DFT results

r2SCAN+rVV10 predicts that Na(110)/LaCu2(10-11), lattice match 4 has a work of separation of 0.913 J/m², a shortest distance across of 2.79 Å and a contact potential of -0.335 eV.
r2SCAN+rVV10 predicts that P21/c Co2Al9(101) on Cmcm KCuO2(110) (remark: this method failed a lab check: work of separation) has a work of separation of 3.22 J/m².